| compound | case | theory | remark | result |
|---|---|---|---|---|
| α-cristobalite SiO2(101) with 4.9 single silanols per nm² | band of the O-H stretch of OH bonded to Hf (the highest in wavenumber of 3 such; one mode per cell) at the reacting site before the step Hf-O-H* + AlMe3 → Hf-O-AlMe2* + CH4 (earlier: HfCl4 binds at O-H and loses Cl as HCl, then H2O replaces the grafted group's Cl with OH, releasing HCl (three times)), 1.6 nm² cell | r²SCAN+rVV10 | not checked against measurements | infrared intensity (per cell, field normal to the surface) 100 km/mol |
| Si(100)-(2×1) with the dangling bond of each dimer atom saturated by H | band of the skeletal bend at CH bonded to two C and Hf (the 2nd highest in wavenumber of 3 such; 2 modes per cell) at the reacting site after the step Si-H* + Hf(MeCp)2Me(OMe) → Si-Hf(MeCp)2(OMe)* + CH4, 1.2 nm² cell | PBEsol | not checked against measurements; the product may have lower forms; rough, from few k-points | infrared intensity (per cell, summed over both in-plane directions) 26 km/mol |
| hydroxylated (1-102) surface of α-Al2O3 at OH coverages of 4.1 nm⁻² (terminal) and 4.1 nm⁻² (bridging) | band of the O-H stretch of hydrogen-bonded OH bonded to three Al (the 3rd highest in wavenumber of 3 such; one mode per cell) at the reacting site after the step O-H* + SiMe3(NMe2) → O-SiMe3* + HNMe2, 1.2 nm² cell | PBEsol | not checked against measurements; the product may have lower forms | infrared intensity (per cell, field normal to the surface) 150 km/mol |
| NH2/H-terminated AlN(10-10) (one NH2 on each surface Al, one H on each surface N) | band of the Hf-N stretch of NH bonded to Al and Hf (mixed with the Hf-N stretch of NH2 bonded to Hf; one mode per cell) at the reacting site before the step N-H* + N-Hf(NH2)3* → (N)2Hf(NH2)2* + NH3 (earlier: HfCl4 binds at N-H and loses Cl as HCl, then NH3 replaces the grafted group's Cl with NH2, releasing HCl (three times)), 0.9 nm² cell | rev-vdW-DF2 | not checked against measurements; less sure, as it couples to atoms that were held | infrared intensity (per cell, field normal to the surface) 0.9 km/mol |